Calculated properties

1. CaGa2As2 (P2/m): DFT-r2SCAN formation energy from the elements -0.77 eV/atom
2. HgGa4P4Se (R3m, no. 160): r2SCAN+rVV10 formation energy from the elements -0.44 eV/atom
3. CuZn2AlS4 (I-42m, no. 121): DFT-HSE06 formation energy from the elements -0.98 eV/atom
4. MgMnN2 (R-3m, no. 166): DFT-r2SCAN formation energy from the elements -0.85 eV/atom